Crystal, Case, Theory, Remark, Result
"(benzene)(1,3-cyclohexadiene)ruthenium adsorbed on amorphous SiO2 with 2.1 OSiMe3 and 2.1 OH per nm²", 0.69 intact molecules per nm², RPBE-D3//r2SCAN+rVV10, "not checked against measurements; one small patch, and a learned potential made the glass; the surface is metastable, as it has a lower form", "E_slab+ads − E_slab − E_ads,free -0.74 eV"
"atomic F adsorbed on TiN(111), with a full layer of F in the places of the next N", surface coverage 1.08 /nm², RPBE, not checked against measurements; an idealized termination; a bond of the surface opens, "E_slab+ads − E_slab − E_ads,free -3.39 eV; E_ads (vs. ½ F2) -2.40 eV"
"atomic Cl adsorbed on bare Ge(100), with buckled dimers (p(2×2))", coverage 0.78 per nm², HSE06-D3//r2SCAN+rVV10, the same calculation in r2SCAN+rVV10 missed its lab check, "E_slab+ads − E_slab − E_ads,free -3.37 eV; E_ads (vs. ½ Cl2) -2.05 eV"
atomic O adsorbed on amorphous HfO2 with 6.7 F per nm², coverage 0.84 per nm², ωB97M-V//r2SCAN+rVV10, "not checked against measurements; one small patch, and a learned potential made the glass; the surface is metastable, as it has a lower form; a bond of the surface opens", "E_slab+ads − E_slab − E_ads,free -2.27 eV; E_ads (vs. ½ O2) 0.41 eV"
atomic O adsorbed on bare β-Si3N4(10-10), coverage 0.76 per nm², r2SCAN+rVV10, not checked against measurements; a bond of the surface opens, "E_slab+ads − E_slab − E_ads,free -6.70 eV; E_ads (vs. ½ O2) -3.87 eV"
clean anatase TiO2(101) with adsorbed SiF4, 0.86 intact molecules per nm², HSE06-D3//r2SCAN+rVV10, "not checked against measurements; at best metastable, as a reacted form is lower in r2SCAN+rVV10", "E_slab+ads − E_slab − E_ads,free -0.69 eV"
"atomic Br adsorbed on bare NiSi(010), in the setting Pnma, whose b is the shortest axis", surface coverage 0.89 /nm², vdW-DF2, "not checked against measurements; the thin slab distorts; the surface is metastable, as it has a lower form", "E_slab+ads − E_slab − E_ads,free -2.77 eV; E_ads (vs. ½ Br2) -1.72 eV"
Zr(NMe2)4 adsorbed on bare monoclinic ZrO2(-111), "coverage 0.75 per nm², intact", RPBE-D3//r2SCAN+rVV10, "not checked against measurements; at best metastable, as a reacted form is lower in r2SCAN+rVV10", "E_slab+ads − E_slab − E_ads,free -2.98 eV"
As(OEt)3 adsorbed on bare Cu(111), 0.67 intact molecules per nm², rev-vdW-DF2, "the same calculation in r2SCAN+rVV10 missed its lab check; at best metastable, as a reacted form is lower in r2SCAN+rVV10", "E_slab+ads − E_slab − E_ads,free -1.25 eV"
SiF3N(CH3)2 adsorbed on Si-terminated PtSi(011) (axes b < a < c), -, RPBE//rev-vdW-DF2, the same calculation in rev-vdW-DF2 missed its lab check, "chemisorption or physisorption energy (negative if bound) 0.25 eV; formation energy against CH4(g), NH3(g), SiH4(g), HF(g) and H2(g) -1.40 eV"
chlorine adatom on amorphous Al2O3 with a surface OH density of 7.2 per nm², surface coverage 0.90 /nm², ωB97M-V//r2SCAN+rVV10, "not checked against measurements; one small patch, and a learned potential made the glass; the surface is metastable, as it has a lower form; a bond of the surface opens", "E_slab+ads − E_slab − E_ads,free -0.83 eV; E_ads (vs. ½ Cl2) 0.42 eV"
CO adsorption on Si(100)-2×1 with a single Cl on each atom of every dimer, 0.85 intact molecules per nm², RPA@PBEsol//r2SCAN+rVV10, not checked against measurements, "E_slab+ads − E_slab − E_ads,free -0.08 eV"
"SiCl4 adsorbed on bare θ-TaN(0001), ending in Ta", "coverage 1.12 per nm², intact", r2SCAN+rVV10, "this method missed its lab check; the surface is metastable, as it has a lower form; at best metastable, as a reacted form is lower in r2SCAN+rVV10", "E_slab+ads − E_slab − E_ads,free -0.79 eV"
O3 on hydroxylated β-Ga2O3(010) (5.8 terminal and 5.8 bridging OH per nm²), 0.73 intact molecules per nm², r2SCAN+rVV10, not checked against measurements, "E_slab+ads − E_slab − E_ads,free -0.57 eV"
TiCl4 on clean monoclinic WO3(001), 0.92 intact molecules per nm², HSE06-D3//r2SCAN+rVV10, not checked against measurements, "E_slab+ads − E_slab − E_ads,free -1.09 eV"
Al(N(CH3)2)2(acetylacetonate) adsorbed on IrAl(110) with mixed Al–Ir termination, acac: acetylacetonate, rev-vdW-DF2, this method missed its lab check, "chemisorption or physisorption energy (negative if bound) -2.65 eV; E_form (ref. Al(s), CH4(g), H2O(g), NH3(g), H2(g)) 4.15 eV"
CH3OH on the Al/Ni-terminated (110) surface of NiAl, -, optB88-vdW//rev-vdW-DF2, the same calculation in rev-vdW-DF2 missed its lab check, "chemisorption or physisorption energy (negative if bound) -0.75 eV; E_form (ref. CH4(g), H2O(g), H2(g)) 0.40 eV"
"EtSH adsorbed on GaN(0001), with NH2 on three in four of the top Ga atoms and NH3 on the rest", 0.95 intact molecules per nm², rev-vdW-DF2//r2SCAN+rVV10, not checked against measurements; the slab has an unscreened polarization field, "E_slab+ads − E_slab − E_ads,free -0.34 eV"
"HCHO adsorbed on Si0.5Ge0.5(100)-(2×1), with one H on each dimer atom", "coverage 0.82 per nm², intact", ωB97M-V//r2SCAN+rVV10, "not checked against measurements; one random arrangement of the alloy; at best metastable, as a reacted form is lower in r2SCAN+rVV10", "E_slab+ads − E_slab − E_ads,free -0.31 eV"
SiMe3(OEt) adsorbed on bare β-Mo2N(001), "coverage 0.69 per nm², intact", rev-vdW-DF2, "the same calculation in r2SCAN+rVV10 missed its lab check; the surface is metastable, as it has a lower form", "E_slab+ads − E_slab − E_ads,free -1.13 eV"
Al3Sc(111) slab with Al/Sc termination carrying adsorbed Al(N(CH3)2)I2, -, rev-vdW-DF2, this method missed its lab check, "chemisorption or physisorption energy (negative if bound) -2.39 eV; E_form (ref. Al(s), CH4(g), NH3(g), HI(g), H2(g)) -2.71 eV"
CH2NCCH on the Al/Co-terminated (110) surface of CoAl, -, r2SCAN+rVV10//rev-vdW-DF2, the same calculation in rev-vdW-DF2 missed its lab check; the slab's lower magnetic state isn't used, "chemisorption or physisorption energy (negative if bound) -3.90 eV; E_form (ref. CH4(g), NH3(g), H2(g)) 4.13 eV"
"tricarbonyl(1,3-cyclohexadiene)ruthenium adsorbed on Ru(0001), with a quarter layer of O in hcp hollows (2×2)", 0.99 intact molecules per nm², rev-vdW-DF2, not checked against measurements, "E_slab+ads − E_slab − E_ads,free -3.28 eV"
Ir(111) with adsorbed TaCl5 and no other surface species or termination layer, 0.98 intact molecules per nm², rev-vdW-DF2, the same calculation in r2SCAN+rVV10 missed its lab check, "E_slab+ads − E_slab − E_ads,free -2.35 eV"
"MoOCl4 on O-precovered Mo(110) (half monolayer, threefold hollows, 2×1 periodicity)", 0.89 intact molecules per nm², r2SCAN+rVV10, "not checked against measurements; partly dissociated, with a bond stretched by over 18%; at best metastable, as a reacted form is lower in r2SCAN+rVV10", "E_slab+ads − E_slab − E_ads,free -3.41 eV"
H2O on clean GaAs(110), 0.74 intact molecules per nm², ωB97M-V//r2SCAN+rVV10, the same calculation in r2SCAN+rVV10 missed its lab check, "E_slab+ads − E_slab − E_ads,free -0.93 eV"
C2H6 adsorbed on the Si-terminated CoSi2(111) surface, -, rev-vdW-DF2, this method missed its lab check, chemisorption or physisorption energy (negative if bound) -0.20 eV; formation energy relative to CH4(g) and H2(g) 0.51 eV
H2 on the Co/Si-terminated (100) surface of CoSi, -, r2SCAN+rVV10//rev-vdW-DF2, the same calculation in rev-vdW-DF2 missed its lab check; the slab's lower magnetic state isn't used, chemisorption or physisorption energy (negative if bound) -0.83 eV
aniline adsorbed on a free monolayer of MoS2, 0.72 intact molecules per nm², r2SCAN+rVV10, not checked against measurements, "E_slab+ads − E_slab − E_ads,free -0.64 eV"
HNMe2 adsorbed on bare bixbyite Y2O3(111), 0.52 intact molecules per nm², ωB97M-V//r2SCAN+rVV10, -, "E_slab+ads − E_slab − E_ads,free -1.29 eV"
"N2H4 at the H-terminated 4H-SiC(0001) surface, one H atom per topmost Si", 1.02 intact molecules per nm², ωB97M-V//r2SCAN+rVV10, not checked against measurements, "E_slab+ads − E_slab − E_ads,free -0.21 eV"
CH3 adsorbed on Pt(111), -, RPBE//rev-vdW-DF2, the same calculation in rev-vdW-DF2 missed its lab check, chemisorption or physisorption energy (negative if bound) -1.75 eV; formation energy relative to CH4(g) and H2(g) 0.62 eV